compound, case, functional, remark, result
(10-14) facet of CoCl2, "reaction Co(HCOO)* + Cl* → Co vacancy + CoCl(HCOO)(g) at a top Co atom (originally bonded to 5 Cl), simulation cell with a 1.49 nm² cross-section parallel to the surface", rev-vdW-DF2//r2SCAN+rVV10, not checked against measurements, desorption energy (E_des) of the etch product 2.23 eV
α-cristobalite SiO2(101) surface with a single-silanol density of 4.9 nm⁻², "reaction O-SiH(NMe2)2* → O-SiH(NMeCH2)* + HNMe2 (hydrogen transfer between ligands; following O-H* + SiH(NMe2)3 → O-SiH(NMe2)2* + HNMe2; the grafted Si is bonded to one O of the surface), cell cross-section 1.63 nm² parallel to the surface", ωB97M-V//r2SCAN+rVV10 with a CCSD(T) cluster correction, not checked against measurements; a lower path may exist, barrier height 2.74 eV